Task: estimate the PET-OMAD-S (machine-learned potential) result for CuPt-type Ga₂AsSb.
Answer: volume per atom 25.6 A^3/atom

Task: estimate the SevenNet-l3i5 (machine-learned potential) result for LaNiPt₄ (space group Cmmm, #65).
Answer: volume per atom 18.2 A^3/atom